At the optB88-vdW//rev-vdW-DF2 level, the net deposition reaction Ni(PF$_{3}$)$_{4}$ (g) + 2 SiH$_{2}$Cl$_{2}$ (g) -> NiSi$_{2}$ (s) + 4 PF$_{3}$ (g) + 4 HCl (g) (remark: this method missed its lab check, putting depositions too far uphill) shows a ΔE$_{elec}$ of reaction of 4.07 eV, a reaction free energy at 200 °C with each gas at 1 bar of 0.40 eV, a reaction free energy at 300 °C with each gas at 1 bar of -0.30 eV and a reaction free energy at 400 °C with each gas at 1 bar of -0.98 eV.
At the HSE06 on r2SCAN+rVV10 geometries level, wz-AlN:Mg,Ti with 12.5% Mg and 12.5% Ti as percentages of all cation sites (zero stress, one Al$_{36}$Mg$_{6}$Ti$_{6}$N$_{48}$ SQS supercell, best unconstrained minimum-energy path found for switching 48 f.u.) shows a calculated VBM–CBM gap (at the transition state) of 2.78 eV.
According to r2SCAN+rVV10, a top Hf atom (originally bonded to 6 O) carrying 4 CH3COO (the surface has 4 H on its O atoms) on clean monoclinic HfO$_{2}$($\bar{1}$11) surface (lateral cell area of 1.31 nm²) (remark: a state may be metastable; crowded by its periodic images) has a Bader partial charge on the hafnium atom of 2.74 e, a total Bader charge of the ligands of -3.00 e, an outward movement of the Hf atom of 2.31 Å, a length of the shortest bond between Hf and a surface atom of 1.97 Å and a number of unbroken bonds between the Hf atom and the surface of 2.
According to HISS, interstitial hydrogen in amorphous indium gallium oxide (In:Ga = 1:5) (realization no. 5 of the 180-atom cell, electron chemical potential at the CBM, atomic reference ½H$_{2}$) (remark: a learned potential made the glass; the activation energy is too high, to judge by measurements) has a formation energy of the most stable site plus percolation barrier for migration, charge +1 of 1.34 eV.
At the DFT (r2SCAN) level, SrPtIn2 (Cmcm) (r2SCAN structure, axes a < c < b) shows a Sharvin conductance per unit area through the (001) plane of 0.474 ×10¹⁵ S/m², a Sharvin conductance per unit area through the (100) plane of 0.409 ×10¹⁵ S/m², a Sharvin conductance per unit area through the (010) plane of 0.296 ×10¹⁵ S/m², a Sharvin conductance per unit area through the (110) plane of 0.394 ×10¹⁵ S/m², a Sharvin conductance per unit area through the (101) plane of 0.415 ×10¹⁵ S/m² and a Sharvin conductance per unit area through the (011) plane of 0.442 ×10¹⁵ S/m².
At the optB88-vdW//r2SCAN+rVV10 level, the reaction C5H13O3Si* + H2 → C5H14O3Si + H* at a full inhibitor layer of trimethoxy(propyl)silane (bound by Si(nPr)(OMe)3 + H* → SiC5H13O2* + CH4O; 1.6 per nm²) on amorphous Ta2O5 with 4.7 OH per nm² (1.27 nm² cell) (remark: r2SCAN+rVV10 missed its lab check on layers' densities and losses; one patch of a glass that a learned potential made; the slab has a lower form) shows a barrier height measured from the adsorbed state of 1.96 eV, an E$_{TS}$ − E(separated reactants) of 1.86 eV, a ΔE$_{r}$ for forming the adsorbed products from the non-interacting reactants of 1.76 eV, an overall energy change of reaction from isolated reactants to isolated products of 3.28 eV and a desorption energy of the gaseous by-product of 1.52 eV.
At the transition-state theory on r2SCAN+rVV10 level, the reaction Mo(PhEt)2 → C16H19Mo* + H* (by C-H scission; Mo(PhEt)2 = bis(ethylbenzene)molybdenum) at a full inhibitor layer of butanal (bound by butanal → C4H7O* + ½ H2; 4.0 per nm²), less one molecule per cell, on W (110), bare (A = 1.48 nm², P = 10 Pa) (remark: not checked against measurements; assumes that the H is carried off; with estimated vibrations) shows a log10 of the net rate per site in s⁻¹ at 150 °C, ignoring competing reactions of 4.1, a log10 of the net rate per site in s⁻¹ at 250 °C, ignoring competing reactions of 3.3 and a log10 of the net rate per site in s⁻¹ at 350 °C, ignoring competing reactions of 2.4.
At the TASK level, O vacancy in the vicinity of the a-InGaZn$_{4}$O$_{7}$/a-Al$_{2}$O$_{3}$ interface (z = 1.0 Å into a-InGaZn$_{4}$O$_{7}$ (z = 0 at interface 1), bonding neighbors: 1 Al, 2 Ga, 1 Zn) (remark: one site in one model; one charge is only metastable; the glass itself may hold the carrier; not converged with the cell's size; a lower structure may be missing; the same calculation in HSE06 missed its lab check) shows an E$_{t}$ − E$_{v}$ (+2/+1), a-InGaZn$_{4}$O$_{7}$ of 2.41 eV.
At the ωB97M-V//ωB97X-D3(BJ) level, the dissociation of gaseous SbClBr$_{2}$⁺ into SbClBr and Br⁺ (remark: not checked against measurements) shows a 0 K dissociation energy of 4.42 eV.
At the DFT (r2SCAN) level, a Ga atom (bonded to 5 O; to 6 O without the defect; 2.49 Å from the defect) at an O vacancy holding one H (charge +1; as H on metal; the missing O was bonded to 1 In, 2 Ga and 1 Zn; nearest metals Ga at 1.9 Å, Zn at 2.1 Å, In at 2.3 Å, Ga at 2.5 Å and Ga at 2.9 Å) in glassy InGaZnO$_{4}$ (remark: such values missed their lab check; a learned potential made the glass) shows a nuclear quadrupole coupling constant C_Q of ⁷¹Ga of 19.0 MHz and an EFG asymmetry parameter η of 0.43.
According to PBEsol on rescaled r2SCAN geometries, (110) cleavage through a layer of interstitial H in molybdenum (Im$\bar{3}$m) (1 H per 4 primitive in-plane unit cells (planar density 3.56 × 10¹⁴ cm⁻²), electrically neutral cell, fracture plane between layers initially 2.23 Å apart) (remark: not checked against measurements) has a Griffith work of fracture after relaxation (both fracture surfaces together) of 5.47 J m-2.
At the ωB97M-V//r2SCAN+rVV10 level, the reaction O-H* + AsH3 → O-AsH2* + H2 on a-SiO$_{2}$ with a surface OH coverage of 4.1 per nm² (lateral cell area: 1.45 nm²) (remark: r2SCAN+rVV10 missed its lab check on barriers; one patch of a glass that a learned potential made; the slab has a lower form) shows a barrier height measured from the adsorbed state of 2.77 eV and an E$_{TS}$ − E(separated reactants) of 2.34 eV.
At the harmonic transition-state theory on rev-vdW-DF2 level, SiCl$_{2}$CH$_{3}$* → CH$_{3}$* + SiCl$_{2}$* on Cu(111) (remark: this method missed its lab check on barriers) shows a log10 of the forward rate coefficient in s⁻¹ at 200 °C of -0.7, a log10 of the forward rate coefficient in s⁻¹ at 300 °C of 1.6, a log10 of the forward rate coefficient in s⁻¹ at 400 °C of 3.2 and a log10 of the site-normalized backward rate constant in s⁻¹ at unit coverages, 300 °C of 9.2.
At the a mean-field microkinetic model on r2SCAN+rVV10//rev-vdW-DF2 (worse than guessing on published processes) level, thermal ALD of TiSi2 on Si-terminated C54-TiSi2(111) from Ti(CH3)Cl3, then Si2Cl6, then H2 (doses: 10 Pa for 2 s then 100 Pa for 10 s then 100 Pa for 10 s, with 5 s purges) (remark: this model missed its lab check; the model has no sink for the precursor's carbon, so any that stays limits growth; saturation is unsure, as dense layers rebuild the surface; no growth of TiSi2, with solid SiC favoured; that may be false, as this functional puts deposition too far uphill) shows a net Si atom uptake per ALD cycle at 400 °C of 0.00 atoms/nm² and a net Ti atom uptake per ALD cycle at 400 °C of 0.00 atoms/nm².
At the hybrid DFT (HSE06) level, Sb on Ga's site in wurtzite GaN (P63mc) (net spin 1 μB at charge +1 and 0 μB at charge 0) (remark: one vibration describes it poorly; such barriers missed their lab check, and real ones can be far lower) shows a classical thermal barrier for electron capture from the 1D configuration-coordinate model, starting charge state +1 of 0.04 eV.
According to RPBE, a single Mo adatom on Ru(0001) with Ga in a quarter of its top layer (remark: the same calculation in r2SCAN+rVV10 missed its lab check on metal adatoms; the added element's arrangement is assumed) has an adatom adsorption energy, E$_{ads}$ = E(slab+atom) − E(slab) − E(atom) of -4.631 eV.
According to harmonic transition-state theory on RPBE//rev-vdW-DF2, the reaction of adsorbed Al(C$_{2}$H$_{5}$) with adsorbed H to give adsorbed Al and adsorbed C$_{2}$H$_{6}$ on the Al/Ir-terminated (110) surface of IrAl has a log₁₀(k$_{1}$/s⁻¹), forward step, per site with θ = 1 for each adsorbed reactant, T = 200 °C of -8.4, a log₁₀(k$_{1}$/s⁻¹), forward step, per site with θ = 1 for each adsorbed reactant, T = 300 °C of -4.8, a log₁₀(k$_{1}$/s⁻¹), forward step, per site with θ = 1 for each adsorbed reactant, T = 400 °C of -2.3 and a log10 of the site-normalized backward rate constant in s⁻¹ at unit coverages, 300 °C of 2.8.
According to RPBE, a single Rh adatom on NH-covered TiN(111) (θ_NH = 1 ML, occupying the next N layer's sites) (not reacted with the substrate) (remark: the same calculation in r2SCAN+rVV10 missed its lab check; rests on an intact structure that is metastable against reacting with the surface; an idealized termination) has an energy released on adsorbing a free atom from vacuum (positive if exothermic) of 1.67 eV.
At the B2GP-PLYP-D3(BJ)//ωB97X-D3(BJ) level, the gas-phase dissociation GeMeBr → GeBr + CH3 (remark: not checked against measurements) shows a dissociation energy at 0 K of 2.63 eV.
At the r2SCAN+rVV10 level, wz-AlN:Mg,Zr with 16.7% Mg and 16.7% Zr as percentages of all cation sites ((0001) film, biaxial strain ε = +3%, one Al$_{32}$Mg$_{8}$Zr$_{8}$N$_{48}$ quasirandom cell, no domain walls) (remark: not checked against measurements) shows a piezoelectric stress coefficient e$_{33}$ of 3.41 C/m2, a piezoelectric stress coefficient e$_{31}$ of -0.60 C/m2, a piezoelectric stress coefficient e$_{15}$ of -0.10 C/m2 and an effective thin-film piezoelectric coefficient e$_{31}$,f of -3.15 C/m2.
At the PBEsol + transition-state theory with r2SCAN vibrations level, Ru$_{2}$Si (Pnma) (stoichiometric composition) (remark: the same calculation in r2SCAN missed its lab check on diffusion in compounds; a lower path may exist) shows an activation energy for net-transport (non-tracer) diffusion of whole formula units along the c axis at 300 °C of 3.99 eV, a base-10 logarithm of the formula-unit diffusion coefficient for net, non-tracer transport parallel to c, in cm²/s, at 100 °C of -53.4, a base-10 logarithm of the formula-unit diffusion coefficient for net, non-tracer transport parallel to c, in cm²/s, at 300 °C of -34.5 and a base-10 logarithm of the formula-unit diffusion coefficient for net, non-tracer transport parallel to c, in cm²/s, at 400 °C of -29.3.
According to DFT-PBEsol, the band of the antisymmetric N-H stretch of weakly hydrogen-bonded NH2 bonded to Si (2 modes per cell) at the reacting site before the step N-H* + SiMe3Cl → N-SiMe2Cl* + CH4 on β-Si3N4(0001) with 6.0 NH2 and 6.0 NH per nm² (1.5 nm² cell) (remark: such values missed their lab check in r2SCAN+rVV10) has an intensity-weighted mean harmonic frequency of 3509 cm-1.
According to rev-vdW-DF2, P on S's site in free-standing monolayer GeS (puckered) has an equilibrium charge state at midgap of -1 e.
According to DFT-PBEsol, the anatase polymorph of TiO$_{2}$ doped substitutionally with 1 Y (for Ti) and interstitially with 1 Li per 8 formula units (minimum-energy configuration among those examined, symmetry P1, at zero applied stress, ideal anatase axes ordered a ≤ b) (remark: not checked against measurements; functionals give different space groups; the cell is polar, so this may be a frozen ferroelectric's response; includes local shifts around the defects) has a P$_{ion}$ (formal charges) of 12.6 μC/cm².
At the DFT (r2SCAN) level, an In atom (bonded to 6 O at 2.05 to 2.29 Å) in amorphous oxide of In and Ga in the atomic ratio 3:1 (non-defective cell, melt-quench realization 2) (remark: such values missed their lab check, which had only other elements; a learned potential made the glass) shows a quadrupole coupling constant C_Q of ¹¹⁵In of -229 MHz and an EFG asymmetry parameter η of 0.24.
According to PBEsol on r2SCAN+rVV10 geometries, a freestanding ($\bar{1}$01)-oriented monoclinic HfO$_{2}$ (P21/c) thin film with a thickness of 8 cation layers (after adsorption of 3 H$_{2}$O per 35 Å² on each of the two surfaces) (remark: the same calculation in r2SCAN+rVV10 missed its lab check) has a surface energy σ (mean of both faces, relative to the crystal and free H2O at 0 K) of -0.35 J m-2 and a ΔE per adsorbed H$_{2}$O with respect to the clean film (negative when adsorption is favored) of -1.335 eV.
According to DFT (r2SCAN), a Sb atom occupying an Y lattice site in bixbyite yttria (charge q = 0, host site Y (CN 6, d(Y–O) = 2.28 Å)) (remark: such values missed their lab check, which had only other elements) has an Y 3d core-electron binding energy shift ΔCEBE referenced to defect-free bulk (initial-state model, mean of 3 atoms at a distance of 3.5 Å from the defect centre) of 0.11 eV, an Y 3d core-electron binding energy shift ΔCEBE referenced to defect-free bulk (initial-state model, mean of 3 atoms at a distance of 3.6 Å from the defect centre) of -0.12 eV, a mean Y 3d BE shift vs. defect-free bulk in the initial-state approximation (3 atoms 4.0 Å from the defect centre, lower-valued of 2 groups at this distance) of -0.08 eV and an average initial-state Y 3d core-level shift (CLS, binding-energy scale) from pristine bulk for 2 atoms in the shell 4.0 Å from the defect center, higher in value of the shell's 2 environments of 0.15 eV.
At the ωB97M(2) with measured sublimation enthalpies level, the reaction Rh(C2H4)2Cp(g) + 15/2 H2(g) → Rh(s) + 2 C2H4(g) + 5 CH4(g) (remark: the same calculation in ωB97M-V missed its lab check) shows a ΔH(298 K) of reaction of -5.05 eV.
At the optB88-vdW//rev-vdW-DF2 level, the H$_{2}$O* + Cl* → HCl* + OH* step on the (0001) surface of Co (remark: the same calculation in rev-vdW-DF2 missed its lab check) shows a barrier height from the separately adsorbed reactants of 1.17 eV.
At the ωB97M-V//PBE0-D3(BJ) level, the gas-phase reaction Ni(acac)2 + H2 → NiH(acac) + Hacac (acac: acetylacetonato) (remark: not checked against measurements; unsure, as CCSD(T) disagrees; spin-contaminated; a ground state's spin is unsure) shows a ΔH(298 K) of reaction of 159.3 kJ/mol, a reaction Gibbs energy, Δ$_{r}$G, at T = 298 K and p = 1 bar of 126 kJ/mol, a reaction Gibbs energy, Δ$_{r}$G, at T = 500 K and p = 1 bar of 101 kJ/mol and a reaction Gibbs energy, Δ$_{r}$G, at T = 700 K and p = 1 bar of 78 kJ/mol.
At the r2SCAN-D4//ωB97X-D3(BJ) level, the gas-phase dissociation Ru(acac)2(CO)2 → Ru(acac)2(CO) + CO (acac: acetylacetonato) (remark: not checked against measurements) shows a dissociation energy at 0 K of 2.02 eV.
At the r2SCAN+rVV10 level, Br-covered Ge(100) at 4.7 Br atoms/nm², starting from the clean p(2×2) buckled-dimer surface (lateral cell area of 1.28 nm²) (remark: this method missed its lab check on level shifts) shows a shift of the vacuum level from the unmodified surface, relative to the potential deep in the slab of 0.99 eV.